Crystal	Symmetry	Theory	Remark	Result
MoSe2	P-6m2	vdW-DF3-opt2	-	volume 22 Å³ per atom
AgAsSe	Pnma	DFT (PBEsol)	without LO-TO splitting	top optical phonon 255 cm⁻¹